Computed values

With r2SCAN+rVV10//rev-vdW-DF2, we obtain for the reaction 5 Ta(CH3)3Cl2(g) + 32 SiHCl3(g) → Ta5Si3(s) + 15 SiCl3CH3(g) + 14 SiCl4(g) + 27/2 H2(g) + 5 HCl(g) (remark: this method missed its lab check, putting depositions too far uphill) an E$_{elec}$(products) − E$_{elec}$(reactants) of -12.59 eV, a reaction free energy at 200 °C with each gas at 1 bar of -15.87 eV, a reaction free energy at 300 °C with each gas at 1 bar of -16.50 eV and a reaction free energy at 400 °C with each gas at 1 bar of -17.13 eV.
Calculations on the reaction 3/2 [RhCl(CO)2]2(g) + 11/2 SiH4(g) → Rh3Si4(s) + 3/2 SiCl2(g) + 6 CO(g) + 11 H2(g) with RPBE//rev-vdW-DF2 (remark: this method missed its lab check, putting depositions too far uphill) yield an E$_{elec}$(products) − E$_{elec}$(reactants) of 0.05 eV, a reaction free energy at 200 °C with each gas at 1 bar of -7.41 eV, a reaction free energy at 300 °C with each gas at 1 bar of -8.81 eV and a reaction free energy at 400 °C with each gas at 1 bar of -10.22 eV.
With RPBE//rev-vdW-DF2, we obtain for the reaction Ir(acac)3(g) + 11/6 (CH3)3CNH2(g) → Ir(s) + 6 CH3C(CH2)OH(g) + 5/6 CH3CCH(g) + 11/6 HCN(g) (acac: acetylacetonate) (remark: this method missed its lab check, putting depositions too far uphill) an E$_{elec}$(products) − E$_{elec}$(reactants) of 6.01 eV, a reaction free energy at 200 °C with each gas at 1 bar of 0.49 eV, a reaction free energy at 300 °C with each gas at 1 bar of -0.55 eV and a reaction free energy at 400 °C with each gas at 1 bar of -1.58 eV.
With optB88-vdW//rev-vdW-DF2, we obtain for the reaction Co(Me-amd)2(g) + 2 SiH4(g) → CoSi2(s) + HMe-amd(g) + CH3NCNCH3(g) + 1/2 C2H4(g) + 4 H2(g) (HMe-amd: N,N'-dimethylacetamidine, Me-amd: N,N'-dimethylacetamidinate) (remark: this method missed its lab check, putting depositions too far uphill) an E$_{elec}$(products) − E$_{elec}$(reactants) of -0.98 eV, a reaction free energy at 200 °C with each gas at 1 bar of -3.10 eV, a reaction free energy at 300 °C with each gas at 1 bar of -3.50 eV and a reaction free energy at 400 °C with each gas at 1 bar of -3.91 eV.
Calculations on the reaction Rh(CH2CHCH2)(CO)2(g) + 3/2 HCOOH(g) → Rh(s) + 3/2 CO2(g) + 3/2 C2H2(g) + 2 CO(g) + 5/2 H2(g) with RPBE//rev-vdW-DF2 (remark: this method missed its lab check, putting depositions too far uphill) yield an E$_{elec}$(products) − E$_{elec}$(reactants) of 4.35 eV, a reaction free energy at 200 °C with each gas at 1 bar of 0.58 eV, a reaction free energy at 300 °C with each gas at 1 bar of -0.07 eV and a reaction free energy at 400 °C with each gas at 1 bar of -0.72 eV.
With rev-vdW-DF2, we obtain for the reaction 2 Ni(Me-amd)2(g) + SiH4(g) → Ni2Si(s) + 2 HMe-amd(g) + 2 CH3NCCH2(g) + 2 CH2NH(g) + 2 H2(g) (HMe-amd: N,N'-dimethylacetamidine, Me-amd: N,N'-dimethylacetamidinate) (remark: this method missed its lab check, putting depositions too far uphill) an E$_{elec}$(products) − E$_{elec}$(reactants) of 1.41 eV, a reaction free energy at 200 °C with each gas at 1 bar of -2.57 eV, a reaction free energy at 300 °C with each gas at 1 bar of -3.32 eV and a reaction free energy at 400 °C with each gas at 1 bar of -4.08 eV.
Calculations on the reaction Ti(N(CH3)2)3Cp(g) + 2 [AlCl3]2(g) + 13/2 H2(g) → Al3Ti(s) + AlHCl2(g) + 3 CH3NCH2(g) + 5/2 C2H4(g) + 10 HCl(g) with RPBE//rev-vdW-DF2 (remark: this method missed its lab check, putting depositions too far uphill) yield an E$_{elec}$(products) − E$_{elec}$(reactants) of 14.40 eV, a reaction free energy at 200 °C with each gas at 1 bar of 8.60 eV, a reaction free energy at 300 °C with each gas at 1 bar of 7.45 eV and a reaction free energy at 400 °C with each gas at 1 bar of 6.32 eV.
Calculations on the reaction Ru(chd)(CO)3(g) + SiCl4(g) + H2(g) → RuSi(s) + C6H6(g) + 3 CO(g) + 4 HCl(g) (chd: 1,3-cyclohexadiene) with r2SCAN+rVV10//rev-vdW-DF2 (remark: this method missed its lab check, putting depositions too far uphill) yield an E$_{elec}$(products) − E$_{elec}$(reactants) of 4.71 eV, a reaction free energy at 200 °C with each gas at 1 bar of 0.87 eV, a reaction free energy at 300 °C with each gas at 1 bar of 0.16 eV and a reaction free energy at 400 °C with each gas at 1 bar of -0.56 eV.
With r2SCAN+rVV10//rev-vdW-DF2, we obtain for the reaction Mo(CH2CHCH2)4(g) + 2 chd(g) → Mo(s) + 2 C6H6(g) + 4 CH3CHCH2(g) (chd: 1,3-cyclohexadiene) (remark: this method missed its lab check, putting depositions too far uphill) an E$_{elec}$(products) − E$_{elec}$(reactants) of -2.43 eV, a reaction free energy at 200 °C with each gas at 1 bar of -5.36 eV, a reaction free energy at 300 °C with each gas at 1 bar of -5.93 eV and a reaction free energy at 400 °C with each gas at 1 bar of -6.50 eV.
With RPBE//rev-vdW-DF2, we obtain for the reaction Al(C2H5)3(g) + Rh(CH2CHCH2)(CO)2(g) → RhAl(s) + CH3CHCH2(g) + 3 C2H4(g) + 2 CO(g) + H2(g) (remark: this method missed its lab check, putting depositions too far uphill) an E$_{elec}$(products) − E$_{elec}$(reactants) of 0.95 eV, a reaction free energy at 200 °C with each gas at 1 bar of -2.63 eV, a reaction free energy at 300 °C with each gas at 1 bar of -3.28 eV and a reaction free energy at 400 °C with each gas at 1 bar of -3.93 eV.
Calculations on the reaction 2 Ru(CO)5(g) + 6 SiH2I2(g) → Ru2Si3(s) + 3 SiI4(g) + 10 CO(g) + 6 H2(g) with optB88-vdW//rev-vdW-DF2 (remark: this method missed its lab check, putting depositions too far uphill) yield an E$_{elec}$(products) − E$_{elec}$(reactants) of 3.52 eV, a reaction free energy at 200 °C with each gas at 1 bar of -3.36 eV, a reaction free energy at 300 °C with each gas at 1 bar of -4.65 eV and a reaction free energy at 400 °C with each gas at 1 bar of -5.93 eV.
Calculations on the reaction 31 Mo(s) + Mo((CH3)3CN)2(N(CH3)2)2(g) → 12 Mo2C(s) + 4 Mo2N(s) + 15 H2(g) with RPBE//rev-vdW-DF2 (remark: this method missed its lab check, putting depositions too far uphill) yield an E$_{elec}$(products) − E$_{elec}$(reactants) of -0.88 eV, a reaction free energy at 200 °C with each gas at 1 bar of -12.23 eV, a reaction free energy at 300 °C with each gas at 1 bar of -13.83 eV and a reaction free energy at 400 °C with each gas at 1 bar of -15.50 eV.
With RPBE//rev-vdW-DF2, we obtain for the reaction Rh(Me-amd)(CO)2(g) + 2 SiH2I2(g) → RhSi(s) + SiI4(g) + CH3CHNCH3(g) + HCN(g) + 2 CO(g) + 5/2 H2(g) (Me-amd: N,N'-dimethylacetamidinate) (remark: this method missed its lab check, putting depositions too far uphill) an E$_{elec}$(products) − E$_{elec}$(reactants) of 1.17 eV, a reaction free energy at 200 °C with each gas at 1 bar of -1.90 eV, a reaction free energy at 300 °C with each gas at 1 bar of -2.45 eV and a reaction free energy at 400 °C with each gas at 1 bar of -3.01 eV.
With rev-vdW-DF2, we obtain for the reaction 3 MoO2Cl2(g) + 5 Si2Cl6(g) + 6 H2(g) → Mo3Si(s) + 9 SiCl4(g) + 6 H2O(g) (remark: this method missed its lab check, putting depositions too far uphill) an E$_{elec}$(products) − E$_{elec}$(reactants) of -4.59 eV, a reaction free energy at 200 °C with each gas at 1 bar of -4.07 eV, a reaction free energy at 300 °C with each gas at 1 bar of -4.15 eV and a reaction free energy at 400 °C with each gas at 1 bar of -4.20 eV.
Calculations on the reaction 9/2 Mo(s) + N2O(g) → 2 Mo2N(s) + 1/2 MoO2(s) with r2SCAN+rVV10//rev-vdW-DF2 (remark: not checked against measurements) yield an E$_{elec}$(products) − E$_{elec}$(reactants) of -5.88 eV, a reaction free energy at 200 °C with each gas at 1 bar of -5.11 eV, a reaction free energy at 300 °C with each gas at 1 bar of -4.93 eV and a reaction free energy at 400 °C with each gas at 1 bar of -4.77 eV.
With optB88-vdW//rev-vdW-DF2, we obtain for the reaction 6 Mo(s) + AlH3(N(CH3)3)(g) → 3 Mo2C(s) + AlN(s) + 6 H2(g) (remark: this method missed its lab check, putting depositions too far uphill) an E$_{elec}$(products) − E$_{elec}$(reactants) of -3.39 eV, a reaction free energy at 200 °C with each gas at 1 bar of -7.07 eV, a reaction free energy at 300 °C with each gas at 1 bar of -7.61 eV and a reaction free energy at 400 °C with each gas at 1 bar of -8.17 eV.